DFT results

We ran B3LYP-D4/C-PCM on the intermediate state in Si-O bond cleavage by H3PO4(aq) in SiO2 modeled as the cluster Si(OH)2F-OSiH3 (3 further explicit waters, etchant at 1 mol/L, associative path; at this point: adduct) and found that its length of the Si–O bond to the leaving group is 1.681 Å.

When the intermediate in the aqueous cleavage of the Si-O bond of SiH2(OSiH3)-OSiH3 (a cluster model of hydrogen silsesquioxane) by acid hydrolysis with H3O⁺ (3 further explicit waters, etchant at 1 mol/L, associative path; at this point: adduct) is calculated with B3LYP-D4/C-PCM, the length of the Si–O bond to the leaving group is 1.961 Å.

We ran B3LYP-D4/C-PCM on the second intermediate in the aqueous cleavage of the Si-O bond of Si(OH)3-OH by HF with HCl (3 further explicit waters, etchant at 1 mol/L, its parts already together, associative path; at this point: adduct) and found that its length of the Si–O bond to the leaving group is 1.660 Å, its Si–F bond distance (new bond) is 1.702 Å and its angle between the newly formed bond and the leaving-group bond is 94 °.

When the second transition state of water attack on the SiO2 model cluster Si(OH)2F-OSi(OH)3 in aqueous solution (Si–O cleavage pathway) (3 further explicit waters, in pure water, associative path; at this point: H transfer) is calculated with B3LYP-D4/C-PCM, the length of the Si–O bond to the leaving group is 1.704 Å and the imaginary frequency magnitude is 364 cm-1.

We ran B3LYP-D4/C-PCM on the third transition state in the aqueous cleavage of the Si-O bond of Si(OH)3-OSn(OH)3 (a cluster model of a silicate of Sn) by HF2⁻ (3 further explicit waters, etchant at 1 mol/L, associative path; at this point: 3 H transfers) and found that its length of the Si–O bond to the leaving group is 1.650 Å and its imaginary frequency magnitude is 573 cm-1.

When the gas-phase reaction SiCl3(CH2CH2CH3) + Si(OH)(OSiH3)3 → SiCl2(OH)(CH2CH2CH3) + SiCl(OSiH3)3 (second reactant: a molecular model of a lone silanol; surface modeled: silica) is calculated with ωB97X-D3(BJ), the Si-O distance (new bond, first product) is 1.63 Å, the Mayer bond index for the Si-O bond formed in the first product is 1.30, the first product's Hirshfeld charge on silicon is 0.42 e, the new Si–Cl bond length in the second product is 2.06 Å, the Si-Cl Mayer BO (bond formed, product 2) is 1.12 and the q(Si) (Hirshfeld, reaction site, second product) is 0.57 e.

We ran B3LYP-D4/C-PCM on the second intermediate in the aqueous cleavage of the Si-O bond of SiF3-OSi(OSiH3)3 (a cluster model of SiO2) by HF with H3O⁺ (3 further explicit waters, etchant at 1 mol/L, its parts already together, associative path; at this point: adduct) and found that its length of the Si–O bond to the leaving group is 1.770 Å.

We ran B3LYP-D4/C-PCM on the intermediate in the aqueous cleavage of the Si-O bond of Si(OH)3-OSi(OH)3 (a cluster model of SiO2) by water (3 further explicit waters, in pure water, associative path; at this point: adduct) and found that its length of the Si–O bond to the leaving group is 1.685 Å.